First-principles data

| crystal | system | theory | remark | thermodynamic energy threshold E$_{thr}$ at 0 K [eV] |
|---|---|---|---|---|
| the gas-phase dissociative ionization e⁻ + InH2(AsH3) → InH2⁺ + AsH3 + 2 e⁻ | - | r2SCAN-D4//ωB97X-D3(BJ) | not checked against measurements | 7.09 |
| the gas-phase ion-pair formation e⁻ + BBrI2 → BBrI⁺ + I⁻ + e⁻ | - | B2GP-PLYP-D3(BJ)//ωB97X-D3(BJ) | not checked against measurements | 7.32 |
| the gas-phase dissociative ionization e⁻ + FeCpEt(CO) → FeEt(CO)⁺ (rearranged) + Cp + 2 e⁻ | - | B2GP-PLYP-D3(BJ)//ωB97X-D3(BJ) | not checked against measurements; a ground state's spin is unsure | 10.89 |
| gas-phase dissociative electron attachment e⁻ + Rh(EtCp)(CO) → Rh(EtCp)⁻ + CO | - | ωB97M-V//ωB97X-D3(BJ) | not checked against measurements; a ground state's spin is unsure | 1.27 |
| dissociative electron ionisation of an isolated AlFI molecule giving neutral AlI, F⁺ and 2 outgoing electrons | - | PBE0-D3(BJ)//ωB97X-D3(BJ) | not checked against measurements | 22.10 |
| gas-phase dissociative electron attachment e⁻ + 1,2,4,5-C6H2F4 → C6HF4 (SMILES Fc1[c]c(F)c(F)cc1F) + H⁻ | parent molecule: 1,2,4,5-tetrafluorobenzene | ωB97M-V//ωB97X-D3(BJ) | not checked against measurements | 4.32 |
| gas-phase dissociative ionization e⁻ + AlMe(NEt2) → AlMe + NEt2⁺ (rearranged) + 2 e⁻ | - | B2GP-PLYP-D3(BJ)//ωB97X-D3(BJ) | not checked against measurements | 7.46 |
| gas-phase dissociative electron attachment e⁻ + PCl2(NEt2) → PCl2 + NEt2⁻ | - | B2GP-PLYP-D3(BJ)//ωB97X-D3(BJ) | not checked against measurements | 2.42 |